[PBEsol+DMFT] Cr₂NbHf₂C₅ (R3m, No. 160): largest lasting moment of a d shell in the paramagnet = 0.879 μB, largest instantaneous moment of a d shell = 2.072 μB